First-principles data

merenskyite (PdTe$_{2}$), under uniaxial strain of -3% in the [11$\bar{2}$0] direction | PBE | DOS within ~0.2 eV of E$_{F}$ 0.488 states/eV per atom | mean carrier speed at the Fermi energy 6.573 10⁵ m/s | energy relative to the unstrained structure 4.825 meV/atom | σ$_{uniaxial}$ (tensile > 0) -2.015 GPa